Calculated properties

gaseous WCl5(thf)⁻ (triplet, anion of: pentachloro(tetrahydrofuran)tungsten) was studied in ωB97X-D3(BJ), where its energy of zero-point vibrations equals 3.438 eV.

Within ωB97X-D3(BJ), gaseous VPhCl3⁻ (triplet, anion of: trichloro(phenyl)vanadium) is found to have an energy of zero-point vibrations of 2.558 eV.

Within ωB97X-D3(BJ), gaseous Te(NEt2)(OH)⁺ (doublet, cation of: (diethylamido)(hydroxo)tellurium) (remark: the ion is at best metastable) is found to have an energy of zero-point vibrations of 4.176 eV.

gaseous Zr(tBu)(OMe)3⁻ (doublet, anion of: (tert-butyl)trimethoxozirconium) was studied in ωB97X-D3(BJ) (remark: the ion is at best metastable), where its energy of zero-point vibrations equals 6.574 eV.

gaseous Co(MeCp)(C4H6)⁺ (doublet, cation of: (butadiene)(methylcyclopentadienyl)cobalt) was studied in ωB97X-D3(BJ), where its energy of zero-point vibrations equals 5.527 eV.

Within ωB97X-D3(BJ), gaseous RhCp(vtms) (name: (cyclopentadienyl)(vinyltrimethylsilane)rhodium) is found to have an energy of zero-point vibrations of 6.567 eV.

gaseous AsMe2(tBu) (name: (tert-butyl)dimethylarsine) was studied in ωB97X-D3(BJ), where its energy of zero-point vibrations equals 5.364 eV.

Within ωB97X-D3(BJ), gaseous Ru(vtms)(CO)3 (name: tricarbonyl(vinyltrimethylsilane)ruthenium) is found to have an energy of zero-point vibrations of 4.955 eV.

gaseous PtF(acac)⁻ (doublet, anion of: (acetylacetonato)fluoroplatinum) was studied in ωB97X-D3(BJ), where its energy of zero-point vibrations equals 3.102 eV.

gaseous AlCl2(iPr-amd)⁺ (doublet, cation of: dichloro(N,N'-diisopropylacetamidinato)aluminium) was studied in ωB97X-D3(BJ), where its energy of zero-point vibrations equals 6.779 eV.

Within ωB97X-D3(BJ), gaseous Y(iPr)Cl2⁺ (doublet, cation of: dichloro(isopropyl)yttrium) is found to have an energy of zero-point vibrations of 2.525 eV.

Within ωB97X-D3(BJ), gaseous YCl2(OtBu) (name: (tert-butoxo)dichloroyttrium) is found to have an energy of zero-point vibrations of 3.484 eV.